crystal; symmetry; theory; CIELAB lightness; a*; b* coordinate in CIELAB colour space; colour coordinate C* (CIELAB)
Ta2Ru3Pt3; Pmmm; r²SCAN; 82; -1; 0.00; 1